Computed values

formula	symmetry	functional	remark	formation energy [eV per atom]	experimental value
Cr-Al compound Cr2Al	#140	GGA-PBEsol	-	0.32	Cr2Al (C11, I4/mmm): formation enthalpy = -32.7 kJ/mol
TaVSi	P4/nmm	SevenNet-0 (machine-learned potential)	-	-0.60	-
Hf-Ti-Nb-Pb compound HfTiNbPb	#99	PET-MAD-S 1.6 (machine-learned potential)	-	-0.09	-
Pd-Ag-Al compound Pd4Ag3Al	#139	r²SCAN	-	-0.33	-
strontium copper hydride (Sr2CuH6)	#164	r²SCAN	-	-0.35	-
Sc-Ni-Ga compound ScNi2Ga	#63	r²SCAN	doubtful: it includes the strain energy of another functional's geometry	-0.51	-
Mg-La-Zn compound MgLa2Zn3	#123	AM05	doubtful: it includes the strain energy of another functional's geometry	-0.18	-
Ir-Rh-Co-Al compound IrRh2CoAl4	#166	LAK	doubtful: it includes the strain energy of another functional's geometry	-0.92	-